Relaxed structures from a DFT study of In on Hf's site near the interface of amorphous HfO2 on amorphous InGaZn4O7

They can include metastable forms and reference structures, such as a clean host or a free molecule. Learned potentials proposed many of the starting structures, and made any amorphous part.

A periodic cell (Ga22Hf79In23O314Zn88, net moment 1 μB), relaxed in HSE06:
526
Lattice="11 11 0 -11 11 0 0 0 26.5684" pbc="T T T"
O -6.597 8.63 0.101
O 4.39 8.619 0.126
O -0.045 7.13 0.536
O -0.042 18.112 0.541
O 2.958 17.491 0.635
O 2.942 6.503 0.663
O -1.267 9.509 0.843
In 1.477 13.513 0.833
In 1.468 2.508 0.858
O -4.2 8.978 0.871
O 6.783 8.974 0.901
O -1.277 20.496 0.876
Zn 0.195 10.783 1.026
Zn 0.17 21.783 1.046
Zn -3.653 7.103 1.08
Zn -3.655 18.104 1.094
O -4.824 5.545 1.31
O -4.831 16.549 1.316
Zn -8.139 8.387 1.373
Zn 2.86 8.391 1.415
Zn -5.092 12.8 1.403
Zn 5.897 12.794 1.408
O 1.304 4.473 1.479
O -9.135 9.97 1.523
In -2.994 10.524 1.524
O -5.836 10.986 1.49
O 5.151 10.982 1.51
O 1.311 15.479 1.455
O 1.853 9.963 1.591
In 7.995 10.515 1.552
Zn 4.416 17.018 1.93
O -0.131 1.58 2.026
Zn 4.417 6.031 1.95
O -0.123 12.59 2
Zn -0.823 7.931 2.165
Zn -7.668 11.074 2.169
Zn 3.323 11.077 2.192
Zn -0.819 18.915 2.177
O -3.17 12.437 2.26
O 7.817 12.43 2.287
Zn -5.435 9.182 2.439
Zn 5.554 9.171 2.474
O -8.374 12.871 2.486
O 2.624 12.883 2.475
O -5.599 14.222 2.593
O 5.391 14.233 2.582
O -2.109 4.112 2.694
Zn -4.088 4.367 2.699
Ga -1.688 13.363 2.743
O -2.107 15.121 2.686
Zn -4.087 15.369 2.699
Ga -1.697 2.353 2.766
O -2.562 7.236 2.766
O -6.729 7.835 2.806
O -2.562 18.237 2.779
O 4.261 7.828 2.85
Zn 1.485 5.179 3.224
Zn 1.482 16.177 3.209
O -3.934 9.964 3.546
O 3.464 5.446 3.623
O 7.063 9.957 3.568
O 3.462 16.463 3.618
Zn 0.99 1.852 3.727
O 0.114 6.496 3.667
Zn 0.99 12.852 3.716
In -7.26 14.218 3.737
In 3.737 14.226 3.736
O 0.118 17.495 3.67
O -0.736 9.16 3.913
O -0.719 20.155 3.928
O -7.005 10.567 4.014
O 3.989 10.582 4.037
In -1.958 5.697 4.118
In -1.959 16.695 4.125
O 1.736 3.535 4.447
Zn -2.795 8.641 4.372
Zn 8.218 8.646 4.397
Zn -5.209 11.214 4.394
Zn 5.791 11.222 4.395
O 1.733 14.54 4.441
O -1.037 1.869 4.502
Ga 3.68 7.105 4.535
O -1.034 12.876 4.482
Ga 3.712 18.137 4.487
O -3.919 4.881 4.623
O 2.202 8.335 4.615
O -3.916 15.874 4.624
O 2.217 19.332 4.623
Zn -0.868 10.935 4.701
Zn 10.146 10.929 4.72
Ga 0.406 7.941 4.775
Ga 0.421 18.931 4.787
O -5.99 13.072 5.045
O 5.013 13.083 5.04
O -9.715 11.305 5.107
O 1.271 11.3 5.107
Ga -8.256 10.035 5.181
Ga 2.733 10.029 5.185
Zn -4.648 14.368 5.497
Zn 6.356 14.373 5.5
O -2.73 7.191 5.657
O -5.943 7.409 5.687
O 5.052 7.397 5.706
O -2.727 18.184 5.67
Zn 1.024 4.665 5.934
O -0.977 4.948 5.861
Zn 1.013 15.645 5.942
O -0.982 15.938 5.863
Zn -1.444 3.05 6.095
Zn -4.484 6.147 6.084
O 8.914 10.437 6.126
O -2.084 10.458 6.123
Zn -1.449 14.041 6.087
Zn -4.478 17.144 6.084
O 2.31 6.045 6.371
O -4.974 10.857 6.384
O 6.017 10.859 6.387
O 2.266 17.015 6.436
O 0.056 7.932 6.572
O 0.054 18.922 6.58
Ga 1.189 1.339 6.665
Ga 1.178 12.323 6.671
O 7.761 13.427 6.745
Zn -5.65 8.997 6.77
Zn 5.364 8.992 6.765
Zn -6.332 12.296 6.775
Zn 4.662 12.309 6.768
O -3.239 13.428 6.75
O 0.44 2.97 6.938
O 3.313 9.517 6.891
O -7.66 9.569 6.888
Ga 7.688 11.517 6.944
O -5.639 15.52 6.904
O 5.352 15.521 6.904
Ga -3.314 11.521 6.958
O 0.428 13.952 6.95
In -1.55 6.558 7.312
Zn -0.835 9.562 7.348
In -1.542 17.549 7.324
O 2.849 12.129 7.42
O -8.149 12.161 7.435
Zn -0.825 20.556 7.367
Zn 3.699 5.285 7.5
Zn 3.685 16.266 7.513
Zn 1.954 7.6 7.588
Zn 1.907 18.55 7.645
O 0.157 0.254 7.737
O 0.152 11.248 7.758
O -3.378 5.534 7.996
O -3.362 16.522 8.005
O -4.676 8.342 8.375
O 6.358 8.34 8.365
In -4.416 14.66 8.429
In 6.576 14.661 8.43
Ga -8.336 10.446 8.474
Ga 2.668 10.434 8.475
O -5.745 13.02 8.507
O 5.244 13.021 8.506
Zn 0.642 3.884 8.729
O -0.335 5.568 8.734
O -1.626 8.389 8.739
Zn 0.642 14.866 8.744
O -3.288 11.259 8.767
O 7.711 11.258 8.752
O -0.337 16.546 8.752
O -1.6 19.38 8.76
O 2.605 4.135 8.931
O 3.515 6.877 8.884
O 1.489 9.04 8.864
O 2.604 15.116 8.942
O 3.499 17.869 8.913
O 1.486 20.048 8.857
Zn -7.676 13.343 9.21
Zn 3.326 13.332 9.226
Ga 0.254 0.907 9.462
Zn 4.649 8.341 9.465
Zn -6.388 8.351 9.491
Ga 0.275 11.896 9.483
In -4.282 6.452 9.62
O 4.223 10.24 9.581
O -6.803 10.252 9.607
Zn -5.258 11.536 9.628
Zn 5.777 11.517 9.58
In -4.244 17.452 9.626
O -0.303 2.578 9.824
In -3.322 9.334 9.8
In 7.719 9.337 9.806
O -8.949 11.749 9.849
O 2.075 11.738 9.849
O -0.251 13.564 9.891
O -5.629 15.891 10.044
O 5.353 15.879 10.046
In -0.094 8.909 10.253
In -0.058 19.927 10.3
O -0.848 10.848 10.429
O 10.119 10.859 10.396
Zn -2.739 12.359 10.444
Zn 8.267 12.355 10.442
O -3.623 14.121 10.41
O 7.367 14.115 10.404
In 3.328 5.491 10.465
Ga -0.747 5.906 10.463
In 3.304 16.47 10.482
Ga -0.723 16.897 10.487
O -2.59 6.106 10.882
O -4.954 7.972 10.875
O 6.081 7.983 10.865
O -2.567 17.102 10.907
O -6.927 13.099 11.045
O 0.483 7.122 11.084
O -4.087 10.986 11.105
O 6.92 10.979 11.09
O 4.064 13.088 11.063
O 0.523 18.106 11.072
Zn -5.422 14.347 11.371
Zn 5.572 14.331 11.372
O -2.098 8.845 11.478
In -7.683 10.984 11.539
In 3.4 10.984 11.512
O -2.063 19.85 11.496
Zn -2.592 4.26 11.647
O -0.59 4.551 11.717
Zn -2.57 15.25 11.656
O -0.57 15.532 11.747
Zn -0.237 2.626 11.784
O -9.412 9.797 11.932
O 1.665 9.792 11.901
Zn -0.214 13.598 11.855
O 2.296 4.629 12.096
O 3.721 6.915 12.069
Zn 2.057 7.928 12.118
O 2.289 15.555 12.107
O 3.7 17.879 12.109
Zn -1.658 10.595 12.235
Zn 9.405 10.61 12.245
Zn 2.05 18.95 12.17
O -1.919 12.595 12.313
O 9.081 12.601 12.306
Zn -8.249 13.688 12.399
Zn -2.727 7.367 12.547
Zn 2.758 13.635 12.484
Ga -5.851 7.949 12.589
Ga 5.167 7.967 12.56
O -6.301 9.736 12.562
O 4.735 9.753 12.578
Zn -2.71 18.383 12.565
Zn -4.666 10.808 12.948
Zn 6.381 10.799 12.947
O 1.034 1.835 12.97
Zn 0.539 5.485 13.068
Zn 0.552 16.46 13.095
O 0.988 12.768 13.156
O -5.851 15.026 13.171
O 5.131 15.01 13.167
O -4.48 7.021 13.442
O 6.512 7.043 13.447
Zn 1.041 10.774 13.516
O -7.243 11.95 13.456
O 3.734 11.957 13.458
O -2.836 4.105 13.569
Zn 3.48 5.113 13.648
O -2.81 15.1 13.581
Zn 3.492 16.139 13.598
Zn -9.976 10.874 13.693
O 1.38 7.191 13.774
O -4.444 12.631 13.808
O 6.545 12.627 13.787
O 1.371 18.139 13.782
O -1.447 6.66 13.869
O -0.8 9.995 13.865
Ga -2.713 13.275 13.897
Ga 8.276 13.276 13.885
O -1.453 17.652 13.893
O -0.807 20.981 13.884
Zn -4.536 5.069 14.031
Zn -4.508 16.087 13.999
Zn -0.292 8.136 14.345
O -3.833 9.607 14.264
O 7.184 9.596 14.269
Zn -0.277 19.131 14.349
O 2.957 3.213 14.393
O 2.946 14.189 14.467
O -0.062 4.283 14.617
Zn -6.938 10.291 14.618
O -6.487 8.256 14.721
O 4.449 8.287 14.721
Zn 4.04 10.32 14.655
Hf -6.187 13.264 14.688
Hf 4.827 13.266 14.702
O -0.042 15.279 14.68
O -8.83 9.75 14.885
Hf 1.136 2.707 14.985
O 2.07 9.925 14.968
Hf 1.132 13.73 15.089
O -1.642 12.527 15.199
O 9.322 12.535 15.195
Hf -1.724 5.248 15.337
Hf 2.571 7.747 15.403
Hf 8.732 10.348 15.383
Hf -2.277 10.351 15.363
Hf -1.727 16.263 15.372
O 3.148 16.819 15.389
Hf 2.562 18.757 15.415
O 3.073 5.807 15.456
Hf -4.508 7.86 15.525
Hf 6.515 7.87 15.529
O -3.718 5.92 15.633
O -10.023 11.876 15.597
O -3.722 16.903 15.622
O -6.242 11.725 16.031
O 4.737 11.738 16.039
O -5.906 14.811 16.032
O 5.172 14.823 16.008
O -2.535 8.37 16.093
O -2.536 19.355 16.111
O -2.79 3.756 16.228
O 0.635 8.022 16.164
O -2.799 14.751 16.243
O 0.638 18.955 16.166
O 0.975 12.198 16.361
O -3.481 11.496 16.521
O 7.504 11.505 16.506
O -0.769 10.028 16.605
O -0.761 21.006 16.624
O 1.824 3.342 16.796
O 1.86 14.529 16.839
Hf 1.25 10.207 16.913
Hf -9.701 10.307 16.877
O -5.648 6.593 16.992
O 5.394 6.606 17.001
O -5.12 9.129 17.003
O 5.86 9.145 16.955
O -1.167 6.039 17.096
Hf 3.459 15.757 17.1
O -1.188 17.038 17.143
Hf 3.37 4.67 17.157
O -8.103 8.812 17.182
O 2.889 8.784 17.174
Hf -2.289 13.058 17.265
Hf 8.717 13.061 17.257
Hf -4.368 4.735 17.392
Hf -4.408 15.732 17.382
Hf -0.95 8.03 17.46
Hf -0.905 19.052 17.479
Hf -5.165 11.104 17.668
Hf 5.837 11.124 17.698
O -0.75 3.529 18.082
O -9.047 11.724 18.072
O -0.738 14.523 18.061
Hf -6.53 7.964 18.18
Hf 4.508 7.992 18.176
O 2.103 11.604 18.24
O -0.816 1.045 18.28
O 2.974 6.261 18.34
O -0.863 12.039 18.339
O -3.761 13.898 18.347
O 2.978 17.287 18.314
Hf 0.895 13.355 18.396
O 7.286 13.954 18.356
Hf 0.909 2.326 18.51
O -6.121 15.281 18.496
O 4.909 15.32 18.485
O 0.306 9.368 18.627
O -3.29 5.883 18.743
O -3.324 16.83 18.743
O 0.314 20.417 18.651
O -2.272 8.688 18.903
O 7.559 11.387 18.939
O -2.272 19.693 18.903
O -6.264 9.903 18.958
O 4.82 9.873 18.953
O -3.502 11.353 18.981
O 5.136 12.579 19.149
O 2.324 3.828 19.183
Hf -1.43 5.111 19.209
O -5.921 12.504 19.208
O 2.31 14.804 19.24
Hf -1.455 16.131 19.198
O 0.269 6.84 19.321
O 0.291 17.876 19.323
Hf -1.671 10.623 19.583
Hf 9.376 10.623 19.567
O -5.379 7.43 19.817
O 5.624 7.428 19.841
Hf 1.844 5.692 20.091
Hf -6.828 14.242 20.092
Hf 4.193 14.226 20.061
Hf 1.844 16.678 20.084
Hf -3.349 7.671 20.273
Hf 7.653 7.712 20.296
Hf -3.804 13.014 20.349
Hf 7.203 13.007 20.332
O -2.348 3.672 20.418
Hf 1.051 8.78 20.378
O 2.3 10.37 20.387
O 0.631 13.005 20.429
O -2.341 14.644 20.373
Hf 1.065 19.774 20.374
O 0.644 2.014 20.514
O -8.607 10.318 20.554
Hf -6.654 10.98 20.554
In 4.342 10.979 20.578
O 2.742 18.585 20.623
O -0.044 4.674 20.737
O 2.717 7.589 20.667
O -0.053 15.693 20.718
O 9.001 12.144 20.831
O -2.014 6.414 20.939
O -2.032 12.135 20.867
O -2.017 17.417 20.918
O -0.163 10.336 21.035
O -5.119 14.445 21.103
O 5.893 14.438 21.108
O -0.113 21.356 21.058
O 3.542 4.979 21.184
O -7.673 12.674 21.183
O 3.311 12.731 21.178
O 3.583 16.049 21.174
O -2.684 9.519 21.271
O 8.38 9.525 21.264
O -4.849 11.518 21.418
O 6.224 11.525 21.41
Hf -0.942 13.74 21.522
Hf -0.976 2.745 21.571
Hf -6.32 7.363 21.654
Hf 4.689 7.445 21.682
Hf -9.424 11.715 21.833
Hf 1.605 11.739 21.766
O -6.289 9.436 21.868
O 4.669 9.43 22.007
O -4.298 7.965 22.14
O -0.067 7.995 22.06
O -0.046 18.995 22.059
O 6.722 8.024 22.153
O 1.381 5.947 22.319
O 1.399 16.953 22.303
Hf -0.782 5.893 22.469
Hf -0.783 16.898 22.458
O 5.756 5.923 22.641
O -3.211 13.532 22.65
O -5.273 5.884 22.661
Hf -4.417 10.024 22.692
Hf 6.558 10.076 22.717
O 7.846 13.528 22.671
Hf -1.142 9.86 22.819
Hf -1.133 20.86 22.834
O -0.152 1.175 22.94
O 1.681 9.729 22.908
O -0.126 12.187 22.89
O 1.747 3.296 23.005
O -9.349 9.73 22.996
O 1.739 14.302 22.963
Hf -4.471 15.098 22.97
Hf 6.545 15.07 22.963
Hf 2.966 4.729 23.148
Hf 2.977 15.71 23.122
O -0.703 3.947 23.204
O -0.706 14.941 23.163
O 3.558 18.282 23.35
O -2.734 5.49 23.428
O 3.536 7.181 23.35
Hf 1.529 7.731 23.428
O -2.721 16.497 23.429
O -2.729 10.884 23.539
Hf 1.531 18.721 23.453
O 8.278 10.875 23.567
O -6.38 14.513 23.639
O 4.625 14.496 23.632
O 2.371 12.019 23.736
O -2.18 8.28 23.777
O -8.646 12.009 23.774
O -2.154 19.26 23.777
Hf -3.896 7.075 24.083
Hf -3.892 18.095 24.085
O -5.284 11.598 24.22
O 5.729 11.597 24.225
Hf 0.547 2.481 24.49
O -0.036 6.734 24.464
O -4.953 8.892 24.476
O 6.05 8.885 24.513
Hf 0.549 13.48 24.456
O -0.034 17.719 24.47
Hf -3.253 12.52 24.61
Hf 7.763 12.509 24.643
O -0.179 9.645 24.667
O -0.21 20.66 24.719
Hf -6.949 12.902 24.844
Hf 4.06 12.892 24.833
Zn -1.864 4.137 24.895
O 2.463 5.655 24.908
Hf 1.855 10.454 24.915
Zn -1.857 15.138 24.868
O 2.47 16.68 24.854
Hf -9.16 10.442 24.981
O -3.813 14.589 24.956
O 7.183 14.577 24.964
O -1.456 2.1 25.103
O -1.455 13.096 25.052
O 2.185 8.444 25.225
O -5.398 6.131 25.26
O 5.595 6.128 25.252
O 2.151 19.422 25.272
Hf -7.087 7.173 25.448
Hf 3.898 7.16 25.464
O 2.393 2.89 25.618
Hf -1.143 8.101 25.618
O 2.394 13.897 25.586
Hf -1.143 19.094 25.632
O -0.02 4.109 25.748
O -7.339 11.035 25.739
O 3.657 11.025 25.726
O -0.012 15.107 25.718
O -2.793 6.993 25.891
O -2.806 18.007 25.902
O 0.816 0.874 26.048
Hf -5.439 10.202 26.026
O 0.831 11.862 26.015
Hf 5.552 10.184 26.053
Zn -5.09 15.412 26.247
Zn 5.907 15.402 26.248
O -3.718 11.401 26.283
O 7.272 11.395 26.31
Hf 1.087 5.634 26.416
O -5.887 13.612 26.361
O 5.103 13.606 26.363
Hf 1.095 16.638 26.384
